Cd1 N1 Sb1 Si1 [P3m1, trigonal] by SevenNet-0 (machine-learned potential) => shear modulus (Hill average) 11.63 GPa, Young's modulus (Hill average) 32.68 GPa, elastic constant C11 74.45 GPa, elastic constant C12 43.37 GPa, elastic constant C13 42.58 GPa, elastic constant C33 118.4 GPa
(101̄0) cinnabar-type CdTe surface, 9.1 Å thick by PBE+D3(BJ) => ionization potential 4.98 eV [expt.: CdTe (F-43m): ionisation energy 5.72 eV]
Janus PtSSe [P3m1, trigonal], 2D form, layer count 3 by PBE+D3(BJ) => cleavage energy 0.74 J/m²
Mo3WO12 [P1] by DFT (PBEsol) => mean electron effective mass 0.84 electron masses
(112̄0) Cd3 S2 Te1 surface [P3̄m1, trigonal], 6.0 Å thick by DFT (PBE) => mean distance to the nearest neighbour 2.754 Å, distance between the film's outermost nuclei 4.370 Å, shortest distance between two atoms 2.686 Å
(010) Al2 As1 Ga2 P3 surface [Cm, monoclinic], 3.9 Å thick by PET-OMat-S (machine-learned potential) => surface energy 0.61 J/m²
(110) CsCl-type ScAl surface, 16.6 Å thick by r2SCAN meta-GGA => work function 3.77 eV
(001) m-ZrO₂ surface, 7.8 Å thick by DFT (PBE) => ionization potential 7.09 eV
perovskite CsCdF₃, neutral Cs vacancy (V_{Cs}), calculated in a cell of 40 atoms by r2SCAN meta-GGA (remark: doubtful) => net spin moment of the cell 0.001 μB, largest spin moment on one atom 0.000 μB
Cd1 Hg4 Se4 Te1 [Imm2, orthorhombic], Zn at the Hg position (Zn_{Hg}) (site 4 of 4), 1/12 substitution by HSE06 hybrid DFT => computed gap between filled and empty levels 0.038 eV
B6PN5 [P31m], neutral N interstitial, 36-atom cell by DFT (PBEsol) => net spin moment of the cell 1 μB, largest spin moment on one atom 0.203 μB
C5 Hf2 Ta3 [Immm, orthorhombic] by DFT (PBEsol) => formation energy -0.84 eV per atom
(001) K1 O2 Sb1 surface [C2/c, monoclinic], 4.6 Å thick by DFT (PBEsol) => mean distance to the nearest neighbour 2.112 Å, distance between the film's outermost nuclei 2.693 Å, shortest distance between two atoms 1.894 Å
Bi1 Sb3 Se2 Te4 [Pm, monoclinic], 2D form, 1-layer by PBE+D3 (remark: doubtful) => ionization potential 4.08 eV
Ga1 In3 Se3 Te1 [P3m1, trigonal], Si at the In position (Si_{In}) (next to 1 In and 3 Se), dopant: Si, 8.33% by PBEsol+D3(BJ) => computed gap between filled and empty levels 0.000 eV
K1 O3 Ta1 [Pm3̄m, cubic], neutral K vacancy (V_{K}), 35-atom supercell, referenced to the pure elements by PET-OMat-S (machine-learned potential) => formation energy 3.47 eV